First-principles data

At the HSE06-D3(BJ)//r²SCAN+rVV10 with a ωB97M-V cluster correction level, the etch step (*Si)2(*SiH)SiF + HF(g) + H2O(g) → (*Si)(*SiH)SiF2 + *SiH + H2O(g) (HF breaking the Si-Si back bond, with H2O as the proton's relay; biaxially strained by -2%) on H-terminated Si(100)-(2×1) (one H per dimer atom) (1.14 nm² slab model) (remark: r2SCAN+rVV10 missed its lab check on barriers; a higher saddle may lie on the way; the saddle covers only a later part of the step; the saddle covers only part of the step) shows a reverse barrier height measured from the adsorbed product state of 1.75 eV.